Calculated properties

Crystal; Space group; System; Theory; Result
CsRb2YI6; R3; neutral Cs antisite on the Rb site (Cs_Rb) (site 2 of 2), 30 atoms/cell; r²SCAN; "average nearest-neighbor outward relaxation at the defect site 0.064 Å; largest displacement of a host atom 0.330 Å"
BaPt2Cd4; P4_2/mnm; Cd-site Li (Li_Cd), 1 of 16 replaced; r²SCAN; substitution energy -0.08 eV
(010) ordered Cd0.75Zn0.25Se0.75Te0.25 surface; Cm; 4.3 Å thin film; PBEsol; IP 5.82 eV
Ti3Al; P63/mmc; Rh substituting for Al, 1 in 6; TM; substitution energy 0.56 eV